formula & case & method & remark & overall energy barrier including desorption (largest rise from any state to a later one) [eV] \\
\hline
β-Si3N4(0001) surface with 6.0 NH2/nm² and 6.0 NH/nm² & reaction CoCp(CO)2 → Co(C5H5)(CO)* + CO (neutral ligand's displacement), in-plane supercell area 1.50 nm² & rev-vdW-DF2//r2SCAN+rVV10 & not checked against measurements; a spin crossing wasn't calculated & 1.51 \\